Computed values

Task: estimate the DFT-PBE result for ScCuMn₂S₄ (P4/mmm).
Answer: ρ_calc 4.447 g/cc, average distance from each atom to its closest neighbor 2.350 Å, lattice constant a 4.388 Å and c lattice constant 6.720 Å

Q: What does DFT-PBEsol give for CdHg₄Se₅ (Imm2)?
A: The ΔE_f is -0.3 eV atom⁻¹.

Q: What does DFT-PBE give for fluorite-type PtAl₂ (Fm3̄m)?
A: The elastic modulus C44 is 45.93 GPa.

Q: What does MACE-MPA-0 (machine-learned potential) give for Ba₂CuTlO₅ (Tl-1201) (+2% (001) biaxial strain)?
A: The strain-induced change in total energy is 5.771 meV/atom and the average in-plane stress (σ_xx + σ_yy)/2 (tensile > 0) is 2.764 GPa.

Q: What does TPSS give for PbSrHf₂O₆ (P4/mmm) (pressurized to 3 GPa)?
A: The atomic volume is 14 Å³/atom.

Q: What does SevenNet-l3i5 (machine-learned potential) give for Cu₂ZnSnO₄ (P3̄m1) (pressurized to 2 GPa)?
A: The atomic volume is 13 Å³/atom.

Task: estimate the DFT-r2SCAN result for MgCdZn₂O₄ (P3m1).
Answer: computed lowest direct band-gap energy E_dir 0.870 eV

Task: estimate the DFT-PBE result for WMo3Se4Te4 (Imm2) (remark: doubtful: it includes the strain energy of another functional's geometry).
Answer: ΔE_f -0.4 eV atom⁻¹

Task: estimate the DFT-PBE result for TaCo2Al (P4/mmm).
Answer: ΔE_f -0.4 eV atom⁻¹

Q: What does DFT (LDA) give for Sn₂CSiO₈ (Cmmm) (remark: doubtful: it includes the strain energy of another functional's geometry)?
A: The ΔE_f is -1.7 eV atom⁻¹.

When unstrained Si (cubic, Fd-3m) is measured, the band gap is 1.11 eV.
Q: What does HSE03 give for R8 Si (R-3) (+2% biaxial strain in the (0001) plane)?
A: The computed VBM–CBM gap is 0.3 eV.

Q: What does SevenNet-l3i5 (machine-learned potential) give for PtCu (P6₃/mmc)?
A: The ΔE_f is -0.1 eV atom⁻¹.

Q: What does DFT-PBEsol give for W₂MoO₉ (P3̄m1) (-0.75% (0001) biaxial strain)?
A: The strain component in the direction normal to (0001) is 0.878 %.

Task: estimate the DFT-PBE result for TiMoCo₂Al₄ (Pmm2).
Answer: lattice constant a 3.721 Å, lattice parameter b 3.870 Å, c lattice constant 7.899 Å, ρ_calc 5.395 g/cc and average distance from each atom to its closest neighbor 2.627 Å

Q: What does PET-MAD-S 1.6 (machine-learned potential) give for Na₆SbBi (P6̄m2)?
A: The ΔE_f is -0.5 eV atom⁻¹.

Task: estimate the PET-OMat-S (machine-learned potential) result for InGa2P3 (P3m1).
Answer: elastic modulus C44 35.80 GPa, Poisson's ratio (Voigt–Reuss–Hill average) 0.256, H_V (empirical estimate) 6.021 GPa, polycrystalline longitudinal elastic wave velocity v_l 5.357 km/s, transverse sound velocity v_t of the polycrystalline aggregate 3.069 km/s and elastic-constant Debye temperature T_D 358.5 K

Task: estimate the DFT-PBE result for SnSi6C7 (I-4m2) (-1% biaxial strain in the (001) plane).
Answer: computed VBM–CBM gap 1.0 eV

Task: estimate the DFT-PBEsol result for CoNiCu (I4mm) (-1% biaxial strain in the (100) plane).
Answer: average DOS within approximately ±0.2 eV of the Fermi level 0.883 states/eV per atom, ⟨v_F⟩ 3.170 10⁵ m/s, spin polarization P close to the Fermi level -64.66 %, largest single-site spin moment (m_max) 1.611 Bohr magnetons, strain-induced change in total energy 2.797 meV/atom and average in-plane stress (σ_xx + σ_yy)/2 (tensile > 0) -4.093 GPa

Q: What does DFT-PBE give for Au₃Sn₂Cu₂Al₂ (P3m1) (remark: doubtful: it includes the strain energy of another functional's geometry)?
A: The ΔE_f is -0.1 eV atom⁻¹.

Task: estimate the CHGNet 0.3.0 (machine-learned potential) result for InAl₂P₃ (Cmc2₁) (-2.25% (001) biaxial strain).
Answer: strain-induced change in total energy 4.074 meV/atom and average in-plane stress (σ_xx + σ_yy)/2 (tensile > 0) -1.484 GPa

Q: What does SevenNet-0 (machine-learned potential) give for MgZnGe₄O₁₀ (Amm2)?
A: The atomic volume is 11 Å³/atom.

Task: estimate the DFT-PBE result for AlTaO₄ (Cmmm).
Answer: elastic-constant Debye temperature T_D 619.8 K

Q: What does GW (G0W0 from PBEsol) give for SnSi₃ (R3m)?
A: The computed lowest direct band-gap energy E_dir is 0.765 eV.

Task: estimate the PET-MAD-S 1.6 (machine-learned potential) result for WReTe4 (P-6m2) (remark: doubtful: it includes the strain energy of another functional's geometry).
Answer: ΔE_f 0.1 eV atom⁻¹